Computed values

formula & space group & case & functional & remark & overall reaction energy per atom removed [eV] \\
\hline
fluorinated monoclinic HfO₂(1̄11) surface at a F coverage of 18.3 nm⁻² & - & reaction Hf* + 4 F* + 4 HCl(g) → Hf vacancy + HfCl4(g) + 4 HF(g) at a top Hf atom (originally bonded to already come out onto the surface, 6.3 Å from its site, and has 6 F), in a rebuilt form of the surface, 1.31 nm² cell & RPBE//r2SCAN+rVV10 & r2SCAN+rVV10 missed its lab check on which materials etch; the surface has many rebuilt forms, and lower ones may exist; the surface is metastable, as it has a lower form & 1.94 \\
(011̄2) InF₃ surface & - & reaction In* + 3 F* + 3 H(Me2amd)(g) → In vacancy + In(Me2amd)3(g) + 3 HF(g) (Me2amd = N,N'-dimethylacetamidinate) at a top In atom (originally bonded to 6 F), 1.17 nm² cell & RPBE//r2SCAN+rVV10 & r2SCAN+rVV10 missed its lab check on which materials etch & 3.54 \\
amorphous HfO₂ with 6.7×10¹⁴ F atoms/cm² & - & reaction Hf* + 4 F* + 4 Ga(NMe2)3(g) → Hf vacancy + Hf(NMe2)4(g) + 4 GaF(NMe2)2(g) at a top Hf atom (originally bonded to 5 F and 1 O), 1.19 nm² cell & ωB97M-V//r2SCAN+rVV10 & r2SCAN+rVV10 missed its lab check on which materials etch; one patch of a glass that a learned potential made; the surface is metastable, as it has a lower form & 6.41 \\
periodic bulk crystal of LiF & Fm-3m & etch reaction LiF(s) + Hhfac(g) → Li(hfac)(g) + HF(g) & rev-vdW-DF2//r2SCAN+rVV10 & only r2SCAN+rVV10 has a lab check's verdict & 1.72 \\